Computed values

At the PET-OMat-S (machine-learned potential) level, Fe5ZrMn4 in #123 (6 GPa) shows a shear modulus (Hill average) of 69.12 GPa, a Young's modulus (Hill average) of 186.8 GPa, an elastic constant C11 of 258.4 GPa, an elastic constant C12 of 169.7 GPa, an elastic constant C13 of 185.9 GPa and an elastic constant C33 of 290.2 GPa.
At the MACE-MPA-0 (machine-learned potential) level, Ni2Lu Laves phase in #227 (in the PuNi2 lattice) shows a shear modulus (Hill average) of 46.78 GPa, a Young's modulus (Hill average) of 122.9 GPa, an elastic constant C11 of 158.0 GPa, an elastic constant C12 of 86.13 GPa, an elastic constant C44 of 55.80 GPa and a Poisson's ratio (Hill average) of 0.314.
At the MACE-MPA-0 (machine-learned potential) level, Sn2Zn2SrBa in #164 shows a shear modulus (Hill average) of 20.98 GPa, a Young's modulus (Hill average) of 51.97 GPa, an elastic constant C11 of 83.34 GPa, an elastic constant C12 of 26.81 GPa, an elastic constant C13 of 24.98 GPa and an elastic constant C33 of 27.90 GPa.
According to EAM (force field), Co4Ni5 in I4/mmm has a shear modulus (Hill average) of 75.25 GPa, a Young's modulus (Hill average) of 198.1 GPa, an elastic constant C11 of 307.6 GPa, an elastic constant C12 of 78.82 GPa, an elastic constant C13 of 152.9 GPa and an elastic constant C33 of 233.0 GPa.
According to MACE-MPA-0 (machine-learned potential), Ru6PtCoSi8 in #6 has a shear modulus (Hill average) of 106.2 GPa, a Young's modulus (Hill average) of 269.8 GPa, a Poisson's ratio (Hill average) of 0.270, a longitudinal speed of sound in a polycrystal of 6.407 km/s, a transverse speed of sound in a polycrystal of 3.597 km/s and an elastic Debye temperature of 497.8 K.
At the rVV10 level, NS2 in #2 (4.5 GPa) shows a shear modulus (Hill average) of 23.27 GPa, a Young's modulus (Hill average) of 61.22 GPa and a Poisson's ratio (Hill average) of 0.315.
According to MACE-MPA-0 (machine-learned potential), CrCuRbTe2 in #119 has a shear modulus (Hill average) of 13.18 GPa, a Young's modulus (Hill average) of 33.02 GPa, an elastic constant C11 of 52.11 GPa, an elastic constant C12 of 7.38 GPa, an elastic constant C13 of 13.57 GPa and an elastic constant C33 of 30.73 GPa.
According to SevenNet-l3i5 (machine-learned potential), ZrTi5MoN7 in #160 has a shear modulus (Hill average) of 95.62 GPa, a Young's modulus (Hill average) of 257.7 GPa, an elastic constant C11 of 404.9 GPa, an elastic constant C12 of 198.7 GPa, an elastic constant C13 of 231.0 GPa and an elastic constant C33 of 404.7 GPa.